Simulation summary

benzene adsorbed on dried amorphous SiO2, with strained, exposed Si and 1.4 free OH per nm², coverage 0.69 × 10¹⁴ cm⁻², molecular state by rev-vdW-DF2//r2SCAN+rVV10 (remark: the same calculation in r2SCAN+rVV10 missed its lab check; one small patch, and a learned potential made the glass; the surface is metastable, as it has a lower form) -> adsorption energy (negative if bound) -0.61 eV